First-principles data

| Formula | Symmetry | Case | Functional | E_vac − EF [eV] |
|---|---|---|---|---|
| Ac1 Ni1 Si1 (001) | P4/nmm | treated as non-magnetic | r2SCAN+rVV10 | 2.69 |
| OsAl12 | Im-3 | (100) surface | DFT (r2SCAN) | 4.04 |